Formula & Case & Method & Remark & Ground-state partial charge on Cu from Bader analysis [e] & QTAIM charge of Cu in the presence of the core hole, including the hole's charge [e] \\
\hline
adsorbate-free Cu (111) facet & surface Cu atom (bonded to 9 Cu, and to O of the adsorbate; level with the adsorbate-free surface's top heavy atom) beside reacted MoOCl4 (split into Cl3MoO (on Cu) and Cl (on Cu)), adsorbate coverage of 1.14 per nm² & r2SCAN on r2SCAN+rVV10 geometries & other products may be lower & 0.13 & 0.63 \\